Li5AgSb2O8 (P-4)
functional: AM05
remark: doubtful: the cell and its end members may not have kept one structure
ΔE_mix vs. P4̄3n Ag₃SbO₄ and P4̄3n Li₃SbO₄: 10.02 meV atom⁻¹

LiAg₅Sb₂O₈ (P4̄, No. 81)
functional: DFT (r2SCAN)
remark: doubtful: the cell and its end members may not have kept one structure
ΔE_mix vs. P4̄3n Ag₃SbO₄ and P4̄3n Li₃SbO₄: 1.686 meV atom⁻¹

Li3Ag3Sb2O8 (R3)
functional: WC
remark: doubtful: it includes the strain energy of another functional's geometry
ΔE_mix vs. P4̄3n Ag₃SbO₄ and P4̄3n Li₃SbO₄: 24.75 meV atom⁻¹